DFT results

TlVTeO5 (space group Cc, No. 9)
functional: r2SCAN+rVV10
calculated least direct gap: 2.57 eV